Computed values

Q: What does LDA give for VHf3CN3 in Amm2, no. 38 (moments aligned ferromagnetically)?
A: The N(E) within ~0.4 eV of E_F is 0.416 states/eV per atom, the spin polarisation near the Fermi level is 1.48 % and the largest atomic spin magnetic moment is 0.127 μ_B.

Task: estimate the PBE result for Zr6AlSiC4 in P-6m2 (on the lattice of Ti6AlSiC4).
Answer: N(E) within ~0.4 eV of E_F 0.331 states/eV per atom